| compound | symmetry | case | theory | remark | result | lab value |
|---|---|---|---|---|---|---|
| YLiS₂ | R-3m | substitutional Ti on the Y site, 25% Ti-doped | DFT (PBE) | - | net spin magnetization integrated over the cell 1 μB; highest spin moment of any atom 0.756 μB | - |
| TiZrBa₂O₆ | Fm-3m | neutral Ba vacancy, 40-atom cell, μi = μi(pure element) | DFT (PBE) | - | defect formation energy 8.3 eV | - |
| Ag₂BaS₂ | C2/m | -3% biaxial strain in the (10-10) plane | DFT (PBEsol) | - | computed width of the largest electronic gap close to EF 0.807 eV; computed energy of the lowest unoccupied state relative to the highest occupied state 0.807 eV | - |
| NaAgO | F-43m | (110) surface, 5.9 Å film | RPBE | - | surface energy per unit area 0.4 J/m² | - |
| Pb₄S₃Se | R-3m | (10-10) surface plane, d_slab = 6.1 Å | DFT-LDA | - | computed band-gap energy 0.4 eV | - |
| Zr₃HfCa₄S₁₂ | Pm | - | DFT (PBEsol) | - | formation energy per atom -1.8 eV per atom | - |
| GeSi2N4 | I-42d | - | r2SCAN meta-GGA | doubtful: it includes the strain energy of another functional's geometry | formation energy per atom -0.8 eV per atom | - |
| Fe₂TeSO₈F₂ | C2 | substitutional Ni on the Fe site, 1/4 substitution | DFT (PBEsol) | - | net spin magnetization integrated over the cell 4 μB; highest spin moment of any atom 3.673 μB | - |
| SnGeSe₂ | Pmc2₁ | - | GLLB-SC | - | computed direct band gap 1.535 eV | - |
| Al₅Cu₃Ru₂ | C2/m | - | DFT (PBEsol) | - | a 12.54 Å; cell length b 4.202 Å; unit-cell parameter c 5.109 Å; conventional unit-cell parameter β 104.8 ° | - |
| PtTaS₃Se | Pm | isolated sheet, 2-layer slab | PBE+D3(BJ) | doubtful | WF 5.0 eV | - |
| InGa3P2Sb2 | Fmm2 | - | DFT (PBEsol) | - | Ga–neighbour distance averaged over the 4 closest atoms 2.513 Å | - |
| nickel(II) oxide | R-3m | - | vdW-DF2 | - | highest spin moment of any atom 1.336 μB | ordered moment = 1.8 μB (NaCl type, rhombohedrally distorted, for Ni) |
| PbSb2O6-type strontium metaantimonate | P-31m | neutral native Sb interstitial, 27-atom cell, μi = μi(pure element) | MACE-MPA-0 (machine-learned potential) | - | defect formation energy 2.8 eV | - |
| In₂SeS | R3m | - | MACE-MPA-0+D3(BJ) (machine-learned potential) | - | Voigt–Reuss–Hill shear modulus 15.44 GPa; Young's modulus (Voigt–Reuss–Hill average) 38.85 GPa; C11 73.61 GPa; C12 28.28 GPa; C13 8.50 GPa; C33 31.93 GPa | - |
| Fe3NiB2 | Fmm2 | (110) surface, 5.3 Å film | DFT (PBE) | - | net spin moment 1.1 μ_B/atom | - |
| Hf₃Sc | P6₃/mmc | (0001) surface plane, d_slab = 5.0 Å | DFT (PBE) | - | WF 4.0 eV | - |
| AlMn₂Sb | P2₁ | - | SevenNet-0 (machine-learned potential) | - | bulk elastic modulus 78 GPa | - |
| Ni3Fe | Pmmn | (100) surface, 4.0 Å film | r2SCAN meta-GGA | - | density of states N(E) averaged over approximately EF ± 0.2 eV 0.950 states/eV per atom; DOS spin polarization near EF -71.22 %; highest spin moment of any atom 3.159 μB | - |
| Ga₂In₄P₃As₃ | Cm | neutral Ga on the In site (site 4 of 4), 36-atom cell, μi = μi(pure element) | DFT (PBEsol) | - | defect formation energy -0.4 eV | - |
| Sn₂GeSi₂CN₈ | Pm | - | LAK | doubtful: it includes the strain energy of another functional's geometry | formation energy referenced to the Pm phases of Sn₂GeSi₃N₈ and Sn₂GeC₃N₈ -9.614 meV atom⁻¹ | - |
| Hf4N3 | I4/mmm | (100) surface, 4.5 Å film | r2SCAN meta-GGA | - | density of states N(E) averaged over approximately EF ± 0.2 eV 0.421 states/eV per atom | - |
| SnO2 | P3221 | (0001) surface, 6.3 Å film | HSE06@PBE | - | EA 6.2 eV | SnO2 (P42/mnm): electron affinity = 4.8 eV |
| BiSb3SeTe5 | Cm | sheet, 1 layer | HSE06 hybrid DFT | - | EA 4.2 eV | - |